DFT results

We ran PBEsol on a sheet of Bi4S3Te3 (+2% uniaxial strain in its plane, at right angles to a shortest lattice vector) (remark: doubtful) and found that its ionization potential is 5.36 eV.
We ran r2SCAN on ZnAg3 in Pm-3m and found that its density of states within about 0.2 eV of the Fermi level is 0.253 states/eV per atom and its mean Fermi velocity is 13.14 10⁵ m/s.
When zirconium titanate in Pmn21 (-2% biaxial strain in the (001) plane) is calculated with PBE, the hole mass (harmonic mean over directions) is 3.148 m_e, the energy relative to the unstrained cell is 1.929 meV/atom and the mean in-plane stress, positive in tension is -0.604 GPa.
We ran optB88-vdW on SnTaS2Se2 in P3m1 (-0.8% biaxial strain in the (0001) plane) and found that its density of states within about 0.2 eV of the Fermi level is 0.377 states/eV per atom and its mean in-plane stress, positive in tension is -1.247 GPa.